First-principles data

hydrogenated amorphous carbon (a-C:H) with 36% H (modelled as C96H54), one CH4 molecule, at one cell's bottleneck, centred 1.8 Å from the nearest atom of the undisturbed glass, closest contact H to H 1.66 Å, at the transition state by r2SCAN+rVV10 (remark: the glass is a bond-switching model; a lower path may be missing) → harmonic wavenumber of the guest with the glass held still (highest mode) 3270 cm-1, harmonic wavenumber of the guest with the glass held still (2nd highest mode) 3250 cm-1, harmonic wavenumber of the guest with the glass held still (3rd highest mode) 3200 cm-1, harmonic wavenumber of the guest with the glass held still (4th highest mode) 3080 cm-1, harmonic wavenumber of the guest with the glass held still (5th highest mode) 1590 cm-1, harmonic wavenumber of the guest with the glass held still (6th highest mode) 1570 cm-1